| Crystal | System | Method | Remark | C 1s core-level binding energy (CLBE, Fermi-level reference, aligned to one measured peak) [eV] |
|---|---|---|---|---|
| bare W(110) | C atom (in C10H9ClHf; bonded to H, 2 C and Hf, and to W of the surface; one of 2 alike) of reacted HfCp2Cl2 (split into C10H9ClHf (on W), H (on W) and Cl (on W)), coverage 0.88 per nm² | RPBE ΔSCF on r2SCAN+rVV10 geometries | its lab check passed, but had no case like this; other products may be lower | 284.73 |